Calculated properties

crystal & symmetry & case & theory & remark & result \\
\hline
a-InGaZnO₄ at a low density of 5.53 g/cm³ & - & O atom (neighbours Ga at 1.86 Å (which has 4 O), Zn at 1.96 Å (4 O), Zn at 2.00 Å (4 O), Zn at 2.24 Å (4 O); 2.81 Å from the defect) at interstitial H (charge -1; as H on metal; nearest metals Zn at 1.6 Å, Ga at 2.0 Å, Zn at 3.0 Å, Zn at 3.1 Å and In at 3.2 Å) & r²SCAN ΔSCF & not checked against measurements; a learned potential made the glass; usually not the lowest form at this charge; without the cell's charged background, about 0.2 eV higher per unit of positive charge & XPS chemical shift ΔEb of the O 1s level relative to its mean in the defect-free film 0.19 eV \\
α-cristobalite SiO₂(101) terminated by 4.9 non-geminal single silanol groups per nm² & - & reaction O-H* + Si(nPr)(OMe)3 → O-Si(nPr)(OMe)2* + MeOH (first ligand exchange), in-plane supercell area 1.63 nm² & r²SCAN+rVV10 & - & ZPE shift of the forward reaction barrier, from the adsorbed state -0.14 eV; zero-point energy correction to the transition-state energy relative to the separated reactants -0.12 eV; ZPE correction to the adsorption energy of the unreacted adsorbed state 0.02 eV; zero-point vibrational contribution to the energy of reaction, from isolated reactants to isolated products -0.03 eV \\
IrF2 adsorbed on Si-terminated IrSi(011) (axes b < a < c) & - & - & RPBE//rev-vdW-DF2 & the same calculation in rev-vdW-DF2 missed its lab check; some starts fell apart, so it may be short-lived & formation energy E_f with respect to solid iridium and gaseous HF and H₂ 1.03 eV \\
amorphous In-Ga-Zn oxide (In:Ga:Zn = 2:1:1) & - & O atom (neighbours Ga at 1.83 Å (which has 4 O), Zn at 1.92 Å (4 O), Zn at 1.98 Å (3 O); 2.83 Å from the defect) at interstitial H (charge -1; as H on metal; nearest metals Zn at 1.6 Å, In at 2.0 Å, In at 2.4 Å, Zn at 2.8 Å and Ga at 3.7 Å) & HSE06 on r²SCAN geometries & such values missed their lab check; a learned potential made the glass; usually not the lowest form at this charge; includes a lasting rearrangement of the glass & electric quadrupole coupling constant C_Q of the O-17 nucleus 5.76 MHz; quadrupole asymmetry parameter η 0.74 \\
amorphous phase of La₂Si₂O₇ & - & reaction Si-O + H2O → Si-OH + H-O of one molecule with one Si-O bond, one typical bond, r(Si–O) = 1.59 Å, CN(attacked Si) = 4 O, CN(leaving O) = 1 Si + 2 La, θ at O = 95°, 119° relative to the bond & rev-vdW-DF2 on r²SCAN+rVV10 geometries & the same calculation in r2SCAN+rVV10 missed its lab check on reaction energies; a learned potential made the glass; other bonds change too; the search is unsure in glasses with a metal; the attacked bond doesn't fully break & ΔE_rxn (vs. free molecule + empty glass, negative = favourable) 0.69 eV \\
AlP & F-43m & Ge on P's site at the intrinsic stacking fault on (111), charge -1, relative to its site in the bulk on the polar fault's lower-energy side & r²SCAN (VASP) & not checked against measurements; uncertain by about 0.005 eV from the potential step across the fault & site energy at 0.4 Å from the fault center toward the anion face (hexagonal stacking) 0.008 eV; E_site at d = 2.8 Å from the fault center (cation-face side, hexagonal layer) 0.046 eV; E_site (cubic stacking, 3.6 Å from the fault midplane toward the anion face) -0.009 eV; E_site at d = 5.9 Å from the fault center (cation-face side, cubic layer) 0.066 eV; E_site (cubic stacking, 9.9 Å from the fault midplane toward the anion face) 0.000 eV \\
a free-standing (112) film of 8 cation layers cut from tetragonal (P42/nmc) ZrO2 & - & indexed on a 3.6 × 3.6 × 5.2 Å cell, with 1 HCl taken up on each face per 37 Å² cell & r²SCAN+rVV10 & not checked against measurements; it may have no barrier to the lower form; sensitive to the arrangement of H; only metastable & vertical distance from cation layer 1 to cation layer 2, counted from the face where the vacuum level is higher 1.680 Å; vertical distance from cation layer 2 to cation layer 3, counted from the face where the vacuum level is higher 1.887 Å; vertical distance from cation layer 3 to cation layer 4, counted from the face where the vacuum level is higher 1.816 Å; vertical distance from cation layer 4 to cation layer 5, counted from the face where the vacuum level is higher 1.812 Å; vertical distance from cation layer 5 to cation layer 6, counted from the face where the vacuum level is higher 1.816 Å; vertical distance from cation layer 6 to cation layer 7, counted from the face where the vacuum level is higher 1.887 Å \\
5-layer stack of WS2 in AbA BcB CbC AcA CaC stacking & - & stacking sequence read from the bottom up, capital letters denote anions & r²SCAN+rVV10 & - & out-of-plane distance between the interfacial atomic planes of layers 1 and 2 from the bottom 3.126 Å; out-of-plane distance between the interfacial atomic planes of layers 2 and 3 from the bottom 3.124 Å; out-of-plane distance between the interfacial atomic planes of layers 3 and 4 from the bottom 3.117 Å; out-of-plane distance between the interfacial atomic planes of layers 4 and 5 from the bottom 3.134 Å \\
slab model of the orthorhombic Pca21 HfO₂ (101) surface (free-standing, 8 cation layers) & - & polar c direction, ε∥ = -1.5% (biaxial), each 35 Å² cell carrying 1 extra OH⁻ on its positive surface and 1 extra H⁺ on its negative surface & HSE06 on r²SCAN+rVV10 geometries & not checked against measurements; sensitive to the arrangement of H; the k-mesh can miss a band edge & ionization energy (IE) of the surface toward which the polarization points 6.92 eV; VBM depth below the vacuum level of the negative polar face 6.72 eV; electron affinity χ of the positively poled surface 1.61 eV; χ (P⁻ surface) 1.41 eV; theoretical electronic band gap (counting any surface states) 5.31 eV \\
ZnO (P63mc) with Hf on 6.25% of the Zn sites (2.6×10²¹ cm⁻³) & - & periodic array of neutral dopants, at the undoped r2SCAN lattice, no spin-orbit coupling & TASK on r²SCAN geometries & not checked against measurements & ratio of doped to pristine band group velocity at the Fermi level, with supercell folding corrected for 0.97; spectral weight retained by the unfolded band at EF 91 %; hafnium admixture in the band at the Fermi energy 3.7 %; projected weight of the undoped band on the atom to be replaced, at the Fermi surface 2.6 % \\
Al₂O₃/4H-SiC(0001) stack & - & C atom (bonded to 3 Si at 1.86 to 1.88 Å and 1 Al at 2.12 Å; 2.9 Å from the defect's centre; 0.8 Å into the 4H-SiC from the interface at the C face (000-1) of 4H-SiC) at a C dangling bond (backed by three Si) (charge -1; 0.9 Å into the 4H-SiC from the interface at the C face (000-1) of 4H-SiC) in a stack & r²SCAN ΔSCF on HSE06 geometries & atoms' shifts narrowly missed their lab check; one small model of the interface & ΔBE(C 1s) vs. the interior average of defect-free 4H-SiC -0.71 eV \\
pristine Pt(111) & - & reaction Hf(MeCp)2Me2 → Hf(MeCp)Me2* + MeCp* (Hf(MeCp)2Me2 = dimethylbis(methylcyclopentadienyl)hafnium), cell footprint 1.07 nm², gas pressure set to 10 Pa & transition-state theory on rev-vdW-DF2//r²SCAN+rVV10 & this method missed its lab check on sticking probabilities; a higher saddle may lie on the way; a lower, reacted state exists; crowded by its periodic images; its electronic state is in doubt; the saddle may be that of another motion & log10(net TOF / s⁻¹) at 150 °C, without competing reactions 4.1; log10(net TOF / s⁻¹) at 250 °C, without competing reactions 4.1; log10(net TOF / s⁻¹) at 350 °C, without competing reactions 4.0; log10(net TOF / s⁻¹) at 450 °C, without competing reactions 4.0 \\
amorphous 10:1:1 indium-gallium-zinc oxide & - & H atom (neighbours Zn at 1.61 Å (which has 3 O), Ga at 1.75 Å (4 O); nearest O at 2.40 and 2.52 Å; H at 2.07 Å) at an O vacancy holding two H (charge 0; as two H on metals; the missing O was bonded to 2 In, 1 Ga and 1 Zn; nearest metals Ga at 2.2 Å, Zn at 2.2 Å, In at 2.2 Å, In at 2.3 Å and In at 3.6 Å) & r2SCAN & such values missed their lab check, which had only other elements; a learned potential made the glass & ²H NMR quadrupolar coupling parameter C_Q 0.068 MHz; quadrupole asymmetry parameter η 0.46 \\
amorphous HfO2 on amorphous SiO2 & - & O atom (bonded to 1 Si at 1.64 Å and 2 Hf at 2.15 to 2.28 Å; 2.3 Å from the defect's centre; 1.2 Å into the amorphous HfO2 from the interface) at an O vacancy (charge +1; spin moment 1 μB; 2.7 Å into the amorphous HfO2 from the interface) in a stack & HSE06 ΔSCF & atoms' shifts narrowly missed their lab check; one small model of the interface; the mean of any spin-split line; includes a wider rearrangement of the stack & O 1s CLS vs. mean BE inside defect-free a-HfO₂ 1.64 eV \\
*CH₂C(O)CHNCH → *CH₂C(O)CHNC + *H over Cu(111) & - & - & RPBE//rev-vdW-DF2 & not checked against measurements & ΔrE for separately adsorbed species 0.25 eV \\
amorphous SiBCN with 8 at.% H (Si₂₈B₂₄N₅₄C₈H₁₀ model) & - & reaction B-C + NH3 → B-NH2 + H-C of one molecule with one B-C bond, one representative bond, d(B–C) = 1.57 Å, attacked B bound to 2 N + 1 C, leaving C to 2 B + 2 Si, angles to the bond at C = 108°, 113°, 114° & rev-vdW-DF2 on r²SCAN+rVV10 geometries & barely checked against measurements; the glass is a bond-switching model; this glass's gap and easiest reactions may be those of defects; probably about 0.2 eV too low, to judge by coupled cluster on molecules & ΔE‡ (relative to the separated gas molecule and glass) 1.88 eV; ETS − E(lowest state of the molecule beside the bond) 2.12 eV \\
tetragonal Zr₃Te & I4̄, tetragonal & geometry optimized at the r²SCAN level & r²SCAN + Boltzmann transport with a constant mean free path & this method missed its lab check; the bands' parts of the mean Hall coefficient nearly cancel, so unequal scattering could change even its sign & ordinary Hall coefficient R0 at 295 K in a weak field parallel to a (negative for electron-like carriers) -2.00 ×10⁻¹⁰ m³/C; weak-field ordinary Hall constant at 295 K for a c-axis field (positive if hole-like) 5.38 ×10⁻¹⁰ m³/C; ordinary ⟨RH⟩ (295 K, B → 0, orientation average) 0.462 ×10⁻¹⁰ m³/C \\
the gas-phase dissociative electron attachment e⁻ + SnH(OMe)3 → SnH(OMe)2⁻ + OCH3 & - & - & B2GP-PLYP-D3(BJ)//ωB97X-D3(BJ) & not checked against measurements & thermochemical onset at 0 K 0.74 eV \\
an isolated pair of neutral Ne and Re atoms & - & lowest electronic state found & scalar-relativistic r²SCAN & - & HOMO energy at 1.2 Å -3.69 eV; HOMO energy at 1.3 Å -3.70 eV; HOMO energy at 1.4 Å -3.54 eV; HOMO energy at 1.5 Å -3.47 eV; HOMO energy at 1.6 Å -3.46 eV; HOMO energy at 1.8 Å -4.40 eV \\
gas-phase reaction Al(acac)I2 → AlI2 + acac & - & acac: acetylacetonate & PBE0-D3(BJ) & not checked against measurements & ΔrH(298 K) 543.7 kJ mol⁻¹; reaction entropy ΔS at T = 298 K and p = 1 bar 219 J/(mol K) \\
amorphous In-Ga-Zn oxide (In:Ga:Zn = 1:3:6) & - & O atom (neighbours Zn at 1.96 Å (which has 3 O), Zn at 1.99 Å (4 O), Zn at 2.03 Å (4 O), Zn at 2.28 Å (5 O); 6.05 Å from the defect) at an O vacancy holding one H (charge 0; as H on metal; the missing O was bonded to 1 In and 2 Zn; nearest metals Zn at 1.8 Å, In at 2.2 Å, Zn at 2.5 Å, Zn at 2.8 Å and Zn at 3.0 Å) & LAK on r²SCAN geometries & a learned potential made the glass; it may ionize in a larger cell; this form is never the stable one in HSE06 & s-orbital spin population in the atom's PAW sphere 0.005 electrons; on-site p spin magnetisation within the PAW radius 0.034 electrons \\
splitting of CCCHCO* into co-products CHCC* and CO* on the (101̄1) face of ruthenium & - & - & optB88-vdW//rev-vdW-DF2 & the same calculation in rev-vdW-DF2 missed its lab check & activation barrier relative to the adsorbed reactant 0.54 eV \\
3-layer stack of MoSi2N4 in AbBcBbA BcCaCcB AbBcBbA stacking & - & stacking sequence read from the bottom up, capital letters denote anions & LDA & not checked against measurements & average electrostatic potential at the atoms of layer 2 relative to those of layer 1 (layers numbered from the bottom) 133.4 mV; average electrostatic potential at the atoms of layer 3 relative to those of layer 2 (layers numbered from the bottom) -133.4 mV \\
4H-SiC & - & Mg-C pair (Mg_Si–Cᵢ), 4H polytype, 0 charge state, C1 symmetry & PBEsol at r²SCAN's lattice & the structure may be metastable in r2SCAN & length of the defect's C-C bond 1.253 Å \\
the reaction SiH3OC(CH3)(CHC(CH3)(O))* → SiH2OC(CH3)(CHC(CH3)(O))* + H* on Rh(211) & - & - & harmonic transition-state theory on RPBE//rev-vdW-DF2 & it probably has a faster way to split; the saddle is mainly another motion than the bond's breaking & lg(k_rev/s⁻¹) at 300 °C, site-normalised, unit coverages -2.5; reactive sticking coefficient at 300 °C (log10) -1.7 \\
bcc Mo & - & Re-vacancy pair (ReMo–VMo), in the most stable geometry along its diffusion pathway & RPBE & a rival form or path lies close; the same calculation in PBEsol missed its lab check & P_min, lowest principal value of the elastic dipole tensor Pij (P > 0 for expansion) -10.6 eV; intermediate principal elastic dipole component (sign convention: positive = expansive) -10.6 eV; elastic dipole tensor, max. principal value (> 0 for expansion) -9.7 eV \\
interstitial O in non-crystalline In-Ga oxide of metal ratio In:Ga = 1:5 & - & at a site where it rests at charge 0 as a peroxide ion, with O bonded to Ga at 1.97 Å, Ga at 2.01 Å, and O bonded to Ga at 1.95 Å, In at 2.23 Å, Fermi level at the conduction band minimum, against ½O2 & DD-PBE0 & a learned potential made the glass; not checked against measurements, and a related check on crystals missed; one site in one model & formation energy at charge 0 0.89 eV; formation energy at charge -2 -2.24 eV \\
Pd(111)/w-Al₀.₆₇Sc₀.₃₃N(0001)/Pd(111) capacitor in short circuit & - & 8 cation layers thick, ordered alloy with minority cations in zigzag chains, fcc Pd strained to match the film, abrupt interfaces, single domain & PBEsol in Quantum ESPRESSO on r²SCAN+rVV10 geometries & the same calculation in HSE06 missed its lab check & n-type Schottky barrier with polarisation pointing away from the interface 1.72 eV; n-type SBH (polarization into the interface) 1.48 eV; φBp at the interface where P points from the electrode into the film 1.03 eV; p-type Schottky barrier with polarisation pointing towards the interface 1.27 eV \\
amorphous In2O3 & - & O atom (of a hydroxyl; neighbours In at 2.18 Å (which has 6 O), In at 2.23 Å (5 O), In at 2.36 Å (6 O); H at 0.984 Å; 0.98 Å from the defect) at interstitial H (charge +1; as a hydroxyl; nearest metals In at 2.5 Å, In at 2.6 Å, In at 2.9 Å, In at 3.1 Å and In at 3.3 Å), 1 eV broadening, energy scale calibrated to ZnO's measured peak & r²SCAN with a full core hole & such values missed their lab check; a learned potential made the glass; the structure isn't a minimum in HSE06 & O K-edge absorption onset at a cross section of 0.25 Mb 533.53 eV; center of mass of the O K-edge XAS spectrum between 528 and 548 eV 538.89 eV; location of the 1st of 2 maxima in the O K-edge absorption cross-section 535.6 eV; O K-edge absorption peak energy (2nd of 2 peaks) 538.1 eV \\
elementary step CH₂C* + * → CH₂* + C* on Co(0001) & - & - & rev-vdW-DF2 & - & breaking C–C bond length in the transition state 1.98 Å; TS imaginary mode frequency with a frozen slab (absolute value) 451 cm^-1; net Bader charge of the adsorbate at the transition state -0.87 e; ZPVE correction to the forward barrier height -0.10 eV \\
wurtzite AlN with Mg on 8.33% of the cation sites and Hf on 8.33% of the cation sites & - & (0001) film at -1% biaxial strain, one quasi-random Al40Mg4Hf4N48 cell & r2SCAN & the same calculation in r2SCAN+rVV10 missed its lab check & electromechanical coupling coefficient k_t² 7.9 % \\
interstitial O in non-crystalline In-Zn oxide of metal ratio In:Zn = 2:1 & - & Fermi level at the CBM, chemical potential set by ½O₂, site forming a peroxide-type O–O dimer in the 0 charge state, one atom with bond lengths of 2.08 Å to Zn and 2.18 and 2.44 Å to In, the other 2.26 and 2.27 Å to In & HISS & a learned potential made the glass; not checked against measurements, and a related check on crystals missed; a single hole may be bound too weakly; one site in one model; includes a lasting rearrangement of the glass & formation energy at charge -1 0.61 eV \\